Calculated properties

zincblende Si₀.₅Ge₀.₅, H at an interstitial site paired with O at an interstitial site, atomically ordered alloy, net magnetization 0 μB/cell (q = +1), 1 μB/cell (q = 0), metastable structure at q = +1 by DFT (r2SCAN) (remark: one charge is never the lowest (negative U); one vibration describes it poorly; from an extrapolated curve; such values missed their lab check) -> SHR in charge state +1, from the geometry of charge state 0 18